GGA-PBEsol gives Cd7STe6 (space group I-4m2, tetragonal) (constrained to the Hg7STe6 lattice) a hole effective mass (harmonic mean over directions) of 0.143 m₀.
r2SCAN+D3(BJ) predicts that ReSSe (space group Pm, monoclinic) has an average of the 6 shortest interatomic distances from the Re site of 2.466 Å.